Simulation summary

| formula | space group | case | functional | surface energy [J/m²] |
|---|---|---|---|---|
| Mg5Hg2Ga | I4/mcm | (112) surface | r²SCAN | 0.7 |
| (110) CaInSn₂ surface | P4/mmm | - | r²SCAN | 0.5 |
| (110) B₂BeS₄ surface | I4̄ | - | r²SCAN | 0.7 |
| (0001) BCSc surface | P6₃/mmc | - | r²SCAN | 2.4 |